Simulation summary

binary-encounter-Bethe (BEB) theory on Hartree-Fock orbitals with an ωB97M-V threshold run on gaseous PbI3, name: lead triiodide (remark: not checked against measurements; too low, as an outer core shell is left out) finished: total electron-impact ionization cross section at 10 eV = 0.223 Å², total electron-impact ionization cross section at 12 eV = 2.15 Å², total electron-impact ionization cross section at 15 eV = 6.28 Å², total electron-impact ionization cross section at 20 eV = 11.4 Å², total electron-impact ionization cross section at 30 eV = 16.8 Å², total electron-impact ionization cross section at 50 eV = 19.5 Å²
DFT (r2SCAN) run on a-In–Ga–Zn–O with cation ratio In:Ga:Zn = 1:3:6, O atom (bonded to 1 In, 1 Ga and 1 Zn; 3.56 Å from the defect) at interstitial H (charge +1; as a hydroxyl; nearest metals Zn at 2.5 Å, Zn at 2.5 Å, In at 2.7 Å, Ga at 2.9 Å and Zn at 3.0 Å) (remark: such values missed their lab check; a learned potential made the glass; the structure isn't a minimum in HSE06) finished: quadrupole coupling C_Q of ¹⁷O = 5.56 MHz, field-gradient asymmetry η = 0.67
rev-vdW-DF2//r2SCAN+rVV10 run on amorphous Si3N4 with 4.3 NH2 and 4.3 NH per nm², reaction N-H* + MoO2Br2 → N-MoO2Br* + HBr at a full inhibitor layer of acetic acid (bound by AcOH + NH2* → C2H3O2* + NH3; 4.3 per nm²), less one molecule per cell,, 1.16 nm² cell (remark: not checked against measurements; its edge-sharing tetrahedra may be unusually reactive; one patch of a glass that a learned potential made; the slab has a lower form) finished: transition-state energy (relative to the separated reactants) = 0.17 eV, activation barrier (from the adsorbed state) = 1.24 eV, shift of the transition-state energy by the inhibitor (inhibited less uninhibited surface, each at its best site) = 0.91 eV, reaction energy (from the separated reactants to the adsorbed products) = -0.13 eV, reaction energy (from the separated reactants to the separated products) = 0.14 eV
DFT (PBEsol) run on monoclinic HfO2, space group P21/c, doped with yttrium (6.25% of cation sites) and containing 1.56% compensating oxygen vacancies, clamped to the polar phase's (001) plane at +1% biaxial strain, in its own lowest orientation, one quasi-random Hf30Y2O63 cell (remark: not checked against measurements) finished: mean static permittivity (at fixed strain) = 18.7, static permittivity normal to the film (at fixed strain, with its long axis along the film's normal and its twofold axis in the film's plane) = 15.7, mean optical permittivity = 4.90, lowest principal static permittivity (at fixed strain) = 15.4, middle principal static permittivity (at fixed strain) = 20.2, highest principal static permittivity (at fixed strain) = 20.5
transition-state theory on rev-vdW-DF2//r2SCAN+rVV10 run on amorphous SiO2 with 4.1 OH per nm², reaction [C4H7O2]* + MoCl5 → Cl* + [C4H7O2]MoCl4 at a full inhibitor layer of butanoic acid (bound by nPrCOOH + OH* → C4H7O2* + H2O; 3.4 per nm²), less one molecule per cell,, 1.45 nm² cell, gas at 10 Pa (remark: not checked against measurements; one patch of a glass that a learned potential made; the slab has a lower form; with estimated vibrations) finished: log10 of the net rate per site in s⁻¹, ignoring competing reactions (250 °C) = -9.4, log10 of the net rate per site in s⁻¹, ignoring competing reactions (400 °C) = -7.4, log10 of the net rate per site in s⁻¹, ignoring competing reactions (550 °C) = -6.2
TASK run on interstitial H near the interface of amorphous Al2O3 on amorphous In3GaZn2O8, 5.8 Å into the amorphous Al2O3 from interface 1, bonded to 1 O at charge +1, bonded to 2 Al at charge -1 (remark: one site in one model; shallow levels aren't counted; its depth differs with its charge) finished: stable charge across the gap of amorphous In3GaZn2O8 = 1 e
ωB97M-V//PBE0-D3(BJ) run on gas-phase reaction Sc(N(CH3)2)3 → Sc(N(CH3)2)2(CH3N) + CH3 (remark: not checked against measurements) finished: reaction enthalpy at 298 K = 335.5 kJ/mol
r2SCAN+rVV10 run on amorphous TiO2 surface bearing 4.1 OH groups per nm², reaction O-H* + Ru(tmm)(CO)3 → O-Ru(CO)3(tmm·H)* (Ru(tmm)(CO)3 = tricarbonyl(trimethylenemethane)ruthenium) at a full inhibitor layer of pyridine (bound by pyridine + H* → C5H6N*; 1.4 per nm²), 1.46 nm² cell (remark: an unconfirmed saddle; one patch of a glass that a learned potential made; the reference layer relaxed to a lower form) finished: reacting H-C distance at the transition state = 2.24 Å, reacting Ru-O distance at the transition state = 2.69 Å, reacting O-H distance at the transition state = 0.97 Å, reacting Ru-C distance at the transition state = 3.09 Å